DFT results

LiCu2F5 (space group Cmcm) by HSE06 hybrid DFT → total magnetic moment per atom 0.25 μ_B/atom
SbFeO₃ (space group R3m, no. 160), under uniaxial strain of -1.5% in the [0001] direction by DFT (PBE) → total magnetic moment per atom 0.00 μ_B/atom
Mn₃Sn (space group P6₃/mmc, no. 194) by DFT-LDA → total magnetic moment per atom 1.10 μ_B/atom
FeO (space group Fm-3m), started as R-3m by DFT (PBEsol) → total magnetic moment per atom 2.00 μ_B/atom
CoFe (space group Cmmm, no. 65), under uniaxial strain of +3% in the [100] direction by WC → total magnetic moment per atom 2.16 μ_B/atom; vs observed: unstrained CoFe (phase not stated): saturation moment per atom = 2.4 μB (293 K)
TiFeO3 (space group R3c), at 5 GPa by DFT (PBEsol) → total magnetic moment per atom 0.80 μ_B/atom
ZnMnSeS (space group P3m1, no. 156), +1.6% isotropic strain within the (0001) plane by DFT (PBE) → total magnetic moment per atom 1.25 μ_B/atom
MnCo₃Ge₂ (space group Pnma, no. 62) by DFT (PBE) → total magnetic moment per atom 0.99 μ_B/atom
Fe₂PtNi₉ (space group P4/mmm, no. 123) by revTPSS → total magnetic moment per atom 0.95 μ_B/atom
CaV3Rh4O12 (space group Im-3) by r2SCAN meta-GGA → total magnetic moment per atom 0.25 μ_B/atom
WV₃O₈ (space group Pmmm, no. 47) by PW91 → total magnetic moment per atom 0.35 μ_B/atom
Heusler Ni₂VSn by PW91 → total magnetic moment per atom 0.20 μ_B/atom